Calculated properties

| compound | case | functional | remark | IR intensity per cell with the field normal to the surface [km/mol] |
|---|---|---|---|---|
| amorphous SiO2 with 4.1 OH/nm² | band of the antisymmetric deformation of CH3 bonded to Si (4 modes per cell) at the reacting site after the step O-H* + SiMe3(NMe2) → O-SiMe2(NMe2)* + CH4, 1.5 nm² cell | rev-vdW-DF2 | not checked against measurements; one small patch, and a learned potential made the glass; the product may have lower forms | 10 |